Calculated properties

When a (010) slab of PbSiGe2 (Cm, #8) (film 8.4 angstroms in thickness) is calculated with GGA-PBE, the mean distance to the nearest neighbour is 2.523 Å, the distance between the film's outermost nuclei is 7.262 Å and the shortest distance between two atoms is 2.396 Å.

When MoGeSi (Cmmm, #65) is calculated with PET-MAD-S 1.6 (machine-learned potential), the formation energy is -0.25 eV/atom.

We ran PET-MAD-S 1.6 (machine-learned potential) on ordered Mg0.25Zn0.75Se (P-43m, #215) and found that its formation energy is -1.01 eV/atom.

We ran HSE06@PBE on the (101) surface of tetragonal TlInSe2 (I4/mcm) (10.4 Å film) and found that its electron affinity is 3.30 eV.